First-principles data

r²SCAN predicts that Sc$_6$FeSb$_2$ in #189 has an electronic DOS at the Fermi energy normalised by its emptier-side mean of 0.72 and an electronic density of states (DOS) averaged over the emptier side of 0.90 per eV per atom.

the RPA on formation and cohesion (on PBEsol's orbitals) predicts that LaPtIn$_4$ in #63 (remark: from fcc In) has a ΔE$_f$^RPA of -0.63 eV/atom.